First-principles data

We ran vdW-DF-cx on Zn6Ru2Cd3Ca (R3m) and found that its electronic DOS in a window of about ±0.4 eV centered on the Fermi energy is 0.431 states/eV per atom.
When VNbTa (Imma) is calculated with r2SCAN-L, the electronic DOS in a window of about ±0.4 eV centered on the Fermi energy is 1.129 states/eV per atom and the mixing energy relative to TaV2 and TaNb2 in the Fd-3m structure is 27.29 meV per atom.
When ordered ThSi0.5Ge0.5Se (Immm) is calculated with TPSS, the electronic DOS in a window of about ±0.4 eV centered on the Fermi energy is 0.218 states/eV per atom.
When VTi3C2 (R-3m) is calculated with AM05, the electronic DOS in a window of about ±0.4 eV centered on the Fermi energy is 0.672 states/eV per atom.
We ran rSCAN on ZrMoHfCN2 (Cmcm) (external pressure of 16 GPa) and found that its electronic DOS in a window of about ±0.4 eV centered on the Fermi energy is 0.499 states/eV per atom.
When Y2TiAlC (P4/mmm) is calculated with DFT (LDA), the electronic DOS in a window of about ±0.4 eV centered on the Fermi energy is 0.767 states/eV per atom, the highest zone-center phonon frequency of the computed cell is 530.4 cm-1, the Hill-averaged shear modulus G_H is 76.67 GPa, the VRH Young's modulus is 185.6 GPa, the polycrystalline Poisson's ratio ν (Hill average) is 0.211 and the speed of sound (longitudinal, polycrystalline) is 6.761 km/s.
When GaAg2Pd2 (Fmmm) is calculated with DFT (r2SCAN), the electronic DOS in a window of about ±0.4 eV centered on the Fermi energy is 0.267 states/eV per atom and the highest zone-center phonon frequency of the computed cell is 223.4 cm-1.
When AlGaZn2Ca (F222) is calculated with DFT (PBEsol), the electronic DOS in a window of about ±0.4 eV centered on the Fermi energy is 0.338 states/eV per atom.
When Au2BeGeO4 (I-4) is calculated with r2SCAN+D3(BJ)-ATM, the electronic DOS in a window of about ±0.4 eV centered on the Fermi energy is 0.465 states/eV per atom.
We ran r2SCAN+SOC on Au4Ru4MoTa3 (Imm2) and found that its electronic DOS in a window of about ±0.4 eV centered on the Fermi energy is 0.550 states/eV per atom.
When Al3InBa (F222) is calculated with hybrid DFT (HSE06) (remark: doubtful), the electronic DOS in a window of about ±0.4 eV centered on the Fermi energy is 0.231 states/eV per atom.
We ran DFT (PBEsol) on Al4YSr (F-43m) and found that its electronic DOS in a window of about ±0.4 eV centered on the Fermi energy is 0.543 states/eV per atom.
We ran AM05 on Ga3N2As (P3m1) (under biaxial strain of +1% in the (10-10) plane) and found that its electronic DOS in a window of about ±0.4 eV centered on the Fermi energy is 0.101 states/eV per atom.
When Ta3HfSi2 (Fmm2) is calculated with DFT (PBEsol), the electronic DOS in a window of about ±0.4 eV centered on the Fermi energy is 0.559 states/eV per atom.
When Cu2GeTe3 (P31m) is calculated with revTPSS, the electronic DOS in a window of about ±0.4 eV centered on the Fermi energy is 0.469 states/eV per atom.
We ran DFT (r2SCAN) on Zn2La7Ca (Amm2) and found that its electronic DOS in a window of about ±0.4 eV centered on the Fermi energy is 1.313 states/eV per atom, its highest zone-center phonon frequency of the computed cell is 149.1 cm-1 and its mixing energy relative to Ca4Zn and La4Zn in the I4/mmm structure is 25.70 meV per atom.